Sc$_2$SiO$_4$(CO$_3$) in P-1 by r2SCAN → electrons per atom (filled shells, Sc 3d) 1.1, band centre from the valence band top (filled shells, Sc 3d) -3.39 eV, electrons per atom (filled shells, Si 3p) 0.9, band centre from the valence band top (filled shells, Si 3p) -4.44 eV, electrons per atom (filled shells, C 2p) 1.4, band centre from the valence band top (filled shells, C 2p) -6.30 eV
HgZnNi2F8 in Cmmm by r2SCAN+U → electrons per atom (filled shells, Hg 5d) 9.9, band centre from the valence band top (filled shells, Hg 5d) -3.87 eV, electrons per atom (filled shells, Zn 3d) 10, band centre from the valence band top (filled shells, Zn 3d) -3.27 eV, electrons per atom (filled shells, Ni 3d) 8.1, band centre from the valence band top (filled shells, Ni 3d) -1.82 eV
TiNb2Sn in Ama2 by r2SCAN → electrons per atom (filled shells, Sn 5p) 3.0, band centre from the Fermi level (filled shells, Sn 5p) -3.16 eV
CaPdIn$_6$ in P4/mmm by r2SCAN → electrons per atom (filled shells, Pd 4d) 9.3, band centre from the Fermi level (filled shells, Pd 4d) -3.56 eV, electrons per atom (filled shells, In 5s) 1.1, band centre from the Fermi level (filled shells, In 5s) -5.91 eV, electrons per atom (filled shells, In 5p) 2.2, band centre from the Fermi level (filled shells, In 5p) -3.20 eV
URb5F9 in No. 36 by r2SCAN+U → electrons per atom (filled shells, F 2p) 5.7, band centre from the valence band top (filled shells, F 2p) -4.13 eV
UPt$_2$Si$_2$ in C2/m by r2SCAN → electrons per atom (filled shells, U 6d) 2.7, band centre from the Fermi level (filled shells, U 6d) -3.48 eV, electrons per atom (filled shells, U 5f) 3.0, band centre from the Fermi level (filled shells, U 5f) -0.65 eV, electrons per atom (filled shells, Pt 5d) 8.9, band centre from the Fermi level (filled shells, Pt 5d) -4.45 eV
Tl2PbHgCl6 in R3 by r2SCAN+rVV10 → electrons per atom (filled shells, Hg 5d) 10, band centre from the valence band top (filled shells, Hg 5d) -5.76 eV, electrons per atom (filled shells, Cl 3p) 5.5, band centre from the valence band top (filled shells, Cl 3p) -2.12 eV
NiRuS4 in P21/c by r2SCAN → electrons per atom (filled shells, Ni 3d) 8.5, band centre from the valence band top (filled shells, Ni 3d) -2.88 eV, electrons per atom (filled shells, Ru 4d) 7.1, band centre from the valence band top (filled shells, Ru 4d) -2.74 eV, electrons per atom (filled shells, S 3p) 4.3, band centre from the valence band top (filled shells, S 3p) -5.14 eV
Zr2TeS3 in C2/m by r2SCAN+rVV10 → electrons per atom (filled shells, Zr 4d) 2.7, electrons per atom (filled shells, Te 5s) 1.8, band centre from the valence band top (filled shells, Te 5s) -10.90 eV, electrons per atom (filled shells, Te 5p) 4.3, band centre from the valence band top (filled shells, Te 5p) -2.31 eV, electrons per atom (filled shells, S 3p) 4.6
Hg$_3$HfSe$_2$Cl$_6$ in P-3m1 by r2SCAN+rVV10 → electrons per atom (filled shells, Hg 5d) 9.9, band centre from the valence band top (filled shells, Hg 5d) -5.34 eV, electrons per atom (filled shells, Hf 5d) 2.4, electrons per atom (filled shells, Se 4p) 4.6, band centre from the valence band top (filled shells, Se 4p) -1.61 eV, electrons per atom (filled shells, Cl 3p) 5.5
CaBeOsO$_5$ in C2/c by r2SCAN → electrons per atom (filled shells, Os 5d) 5.1, band centre from the Fermi level (filled shells, Os 5d) -5.54 eV, electrons per atom (filled shells, O 2p) 5.0, band centre from the Fermi level (filled shells, O 2p) -4.02 eV
Pr2Mo4O15 in P-1 by r2SCAN → electrons per atom (filled shells, Pr 5d) 1.1, band centre from the valence band top (filled shells, Pr 5d) -2.68 eV, electrons per atom (filled shells, Mo 4d) 3.4, band centre from the valence band top (filled shells, Mo 4d) -3.56 eV, electrons per atom (filled shells, O 2p) 4.7, band centre from the valence band top (filled shells, O 2p) -1.86 eV
SrLaRh$_2$O$_6$ in Imm2 by r2SCAN → electrons per atom (filled shells, La 5d) 1.2, band centre from the Fermi level (filled shells, La 5d) -4.00 eV, electrons per atom (filled shells, La 4f) 0.2, band centre from the Fermi level (filled shells, La 4f) -2.92 eV, electrons per atom (filled shells, Rh 4d) 7.1, band centre from the Fermi level (filled shells, Rh 4d) -3.14 eV
C16H32CoN2O16P4 in P-1 by r2SCAN+rVV10 → electrons per atom (filled shells, N 2p) 3.9, band centre from the valence band top (filled shells, N 2p) -8.75 eV, electrons per atom (filled shells, H 1s) 0.5, band centre from the valence band top (filled shells, H 1s) -6.81 eV, electrons per atom (filled shells, Co 3d) 7.2, band centre from the valence band top (filled shells, Co 3d) -1.80 eV
Y6CuSb2 in P-62m by r2SCAN+rVV10 → electrons per atom (filled shells, Sb 5p) 3.8, band centre from the Fermi level (filled shells, Sb 5p) -3.23 eV
Y$_3$Mg$_4$Pt$_4$ in Immm by r2SCAN → electrons per atom (filled shells, Y 4d) 2.1, band centre from the Fermi level (filled shells, Y 4d) -2.63 eV, electrons per atom (filled shells, Pt 5d) 9.3, band centre from the Fermi level (filled shells, Pt 5d) -3.42 eV